Compound	Case	Method	Remark	Result
W on Hf's site near the interface of monoclinic HfO2(001) on amorphous SiO2	1.1 Å into the monoclinic HfO2 from interface 2, at a site bonded to 7 O	DFT-HSE06	one site in one model; this method missed its lab check	thermodynamic transition level ε(+1/0) relative to the valence band maximum of amorphous SiO2 4.36 eV; trap depth below the conduction band of amorphous SiO2, +1/0 transition 3.11 eV; thermodynamic transition level ε(0/-1) referenced to the valence band maximum of monoclinic HfO2 5.13 eV; E_CBM(monoclinic HfO2) − ε(0/-1) 0.55 eV; thermodynamic transition level ε(0/-1) relative to the valence band maximum of amorphous SiO2 5.74 eV; trap depth below the conduction band of amorphous SiO2, 0/-1 transition 1.74 eV
Si vacancy near the SiO2/relaxed Si0.75Ge0.25(001) interface	in the Si0.75Ge0.25, 7.9 Å away from interface 1, site bonded to 1 germanium and 3 silicon atoms	DFT-HSE06	one site in one model; the defect moves or rebonds away from this site; this method missed its lab check	thermodynamic transition level ε(-1/-2) relative to the valence band maximum of amorphous SiO2 4.88 eV; trap depth below the conduction band of amorphous SiO2, -1/-2 transition 2.59 eV